Q: What does r2SCAN+rVV10 give for BeMoN$_{4}$Zn$_{2}$ in #33?
A: The density is 5.58 g/cm³, the energy above the lowest-energy combination of other phases is 27 meV atom⁻¹ and the cohesion energy is 4.62 eV atom⁻¹.

Task: estimate the PBEsol+DMFT at 600 K result for Ni$_{3}$SSe$_{2}$ in #194 (double counting: following, kelvin: 600).
Answer: spectral weight on magnetic ions normalised to the total at the poorer edge of the DMFT energy gap, assigned 0 if there is no gap or a broad band sets it 0.0 %